Computed values

We ran GW (G0W0 from LDA) on rhombohedral perovskite KNbO$_3$ and found that its computed energy band gap is 3.6 eV.

We ran LDA on Cd$_2$Hg$_2$ZnTe$_5$ (R3m) and found that its enthalpy of formation is -0.3 eV per atom.